Simulation summary

Compound  Symmetry  Method  Result
monoclinic LaAgIn₃  C2/m, monoclinic  r²SCAN  mean Bader basin volume (La) 24.8 Å³; mean Bader basin volume (Ag) 23.7 Å³; mean Bader basin volume (In) 26.6 Å³
Y2ZrCo  Pnma  r²SCAN  mean Bader basin volume (Y) 19.3 Å³; mean Bader basin volume (Zr) 28.5 Å³; mean Bader basin volume (Co) 28.7 Å³
tetragonal La₂Pd₄ZnP₃  P4̄m2, tetragonal  r²SCAN  mean Bader basin volume (La) 20.7 Å³; mean Bader basin volume (Pd) 18.0 Å³; mean Bader basin volume (Zn) 13.4 Å³; mean Bader basin volume (P) 18.0 Å³
cubic Bi₃Ga₅O₁₂  Ia3̄d, cubic  r²SCAN  mean Bader basin volume (Bi) 16.5 Å³; mean Bader basin volume (Ga) 8.2 Å³; mean Bader basin volume (O) 13.0 Å³
triclinic BaCr₁₀S₁₆  P1̄, triclinic  r²SCAN  mean Bader basin volume (Ba) 28.6 Å³; mean Bader basin volume (Cr) 9.5 Å³; mean Bader basin volume (S) 23.8 Å³
rhombohedral Sr₂RhPt₃  R3̄m, rhombohedral  r²SCAN  mean Bader basin volume (Sr) 16.5 Å³; mean Bader basin volume (Rh) 19.5 Å³; mean Bader basin volume (Pt) 21.7 Å³
Ac6NpO12  R-3  r²SCAN+U  mean Bader basin volume (Ac) 22.6 Å³; mean Bader basin volume (Np) 14.7 Å³; mean Bader basin volume (O) 16.4 Å³
Ce2AcPt4  Immm  r²SCAN  mean Bader basin volume (Ce) 19.9 Å³; mean Bader basin volume (Ac) 23.9 Å³; mean Bader basin volume (Pt) 26.3 Å³
tetragonal MoNi₁₂Ge₃  P4/mmm, tetragonal  r²SCAN  mean Bader basin volume (Mo) 12.6 Å³; mean Bader basin volume (Ni) 10.7 Å³; mean Bader basin volume (Ge) 12.5 Å³
Ca2Ni4PdAs3  P-4m2  r²SCAN  mean Bader basin volume (Ca) 12.8 Å³; mean Bader basin volume (Ni) 13.8 Å³; mean Bader basin volume (Pd) 18.6 Å³; mean Bader basin volume (As) 20.4 Å³
orthorhombic Ni₂ZrIn  Pmma, orthorhombic  r²SCAN  mean Bader basin volume (Ni) 13.3 Å³; mean Bader basin volume (Zr) 15.3 Å³; mean Bader basin volume (In) 22.9 Å³
monoclinic Ba₄GeAt₄  C2/m, monoclinic  r²SCAN+rVV10  mean Bader basin volume (Ba) 31.5 Å³; mean Bader basin volume (Ge) 53.8 Å³; mean Bader basin volume (At) 62.4 Å³
monoclinic Cu₁₁In₉  P2/m, monoclinic  r²SCAN  mean Bader basin volume (Cu) 14.1 Å³; mean Bader basin volume (In) 19.7 Å³
tetragonal La₂Rh₃PdSi₄  P4̄m2, tetragonal  r²SCAN  mean Bader basin volume (La) 20.0 Å³; mean Bader basin volume (Rh) 20.3 Å³; mean Bader basin volume (Pd) 19.0 Å³; mean Bader basin volume (Si) 14.4 Å³
monoclinic MgBi  C2/m, monoclinic  r²SCAN+rVV10  mean Bader basin volume (Mg) 8.0 Å³; mean Bader basin volume (Bi) 45.9 Å³
YFeCoB2  I-4m2  r²SCAN  mean Bader basin volume (Y) 14.2 Å³; mean Bader basin volume (Fe) 11.5 Å³; mean Bader basin volume (Co) 11.7 Å³; mean Bader basin volume (B) 11.3 Å³
Sr2Rh3AgSb4  P-4m2  r²SCAN  mean Bader basin volume (Sr) 19.1 Å³; mean Bader basin volume (Rh) 22.7 Å³; mean Bader basin volume (Ag) 21.0 Å³; mean Bader basin volume (Sb) 25.5 Å³
alpha-BeI2  Ibam  r²SCAN+rVV10  mean Bader basin volume (Be) 2.6 Å³; mean Bader basin volume (I) 49.6 Å³
triclinic Y₂NpPuO₈  P1̄, triclinic  r²SCAN+U  mean Bader basin volume (Y) 11.8 Å³; mean Bader basin volume (Np) 14.6 Å³; mean Bader basin volume (Pu) 14.3 Å³; mean Bader basin volume (O) 12.5 Å³
monoclinic LaAu₃Zn₉  C2/m, monoclinic  r²SCAN  mean Bader basin volume (La) 22.1 Å³; mean Bader basin volume (Au) 21.4 Å³; mean Bader basin volume (Zn) 14.8 Å³
Zr4CuAg  P4/mmm  r²SCAN  mean Bader basin volume (Zr) 18.9 Å³; mean Bader basin volume (Cu) 19.9 Å³; mean Bader basin volume (Ag) 24.0 Å³
MgSn3Te4  P4/mmm  r²SCAN+rVV10  mean Bader basin volume (Mg) 7.7 Å³; mean Bader basin volume (Sn) 25.2 Å³; mean Bader basin volume (Te) 40.2 Å³
monoclinic RbSmP₄O₁₂  C2/c, monoclinic  r²SCAN  mean Bader basin volume (Rb) 26.7 Å³; mean Bader basin volume (Sm) 14.8 Å³; mean Bader basin volume (P) 2.9 Å³; mean Bader basin volume (O) 16.2 Å³
tetragonal CaAgZn₃  I4mm, tetragonal  r²SCAN  mean Bader basin volume (Ca) 14.7 Å³; mean Bader basin volume (Ag) 25.6 Å³; mean Bader basin volume (Zn) 18.9 Å³
hexagonal U₂Al₃C₄  P6₃/mmc, hexagonal  r²SCAN  mean Bader basin volume (U) 18.0 Å³; mean Bader basin volume (Al) 4.5 Å³; mean Bader basin volume (C) 17.4 Å³
hexagonal Ti₆AgBi₂  P6̄2m, hexagonal  r²SCAN  mean Bader basin volume (Ti) 13.9 Å³; mean Bader basin volume (Ag) 26.3 Å³; mean Bader basin volume (Bi) 31.8 Å³
Zr2TiNiPd3As4  Pm  r²SCAN  mean Bader basin volume (Zr) 13.8 Å³; mean Bader basin volume (Ti) 10.9 Å³; mean Bader basin volume (Ni) 13.2 Å³; mean Bader basin volume (Pd) 18.1 Å³; mean Bader basin volume (As) 21.0 Å³
hexagonal TiAuZn  P6₃/mmc, hexagonal  r²SCAN  mean Bader basin volume (Ti) 11.1 Å³; mean Bader basin volume (Au) 23.2 Å³; mean Bader basin volume (Zn) 13.2 Å³
monoclinic La₂Bi₄O₉  C2, monoclinic  r²SCAN  mean Bader basin volume (La) 18.1 Å³; mean Bader basin volume (Bi) 21.1 Å³; mean Bader basin volume (O) 14.7 Å³
Zr4AuN2  Cmcm  r²SCAN  mean Bader basin volume (Zr) 14.5 Å³; mean Bader basin volume (Au) 28.0 Å³; mean Bader basin volume (N) 13.3 Å³
triclinic C₂₄H₂₄I₂S₂Si₂  P1̄, triclinic  r²SCAN+rVV10  mean Bader basin volume (Si) 4.5 Å³; mean Bader basin volume (C) 11.6 Å³; mean Bader basin volume (H) 7.1 Å³; mean Bader basin volume (S) 25.5 Å³; mean Bader basin volume (I) 47.2 Å³
monoclinic CsYP₂S₇  P2₁/c, monoclinic  r²SCAN+rVV10  mean Bader basin volume (Cs) 37.4 Å³; mean Bader basin volume (Y) 14.7 Å³; mean Bader basin volume (P) 10.0 Å³; mean Bader basin volume (S) 29.7 Å³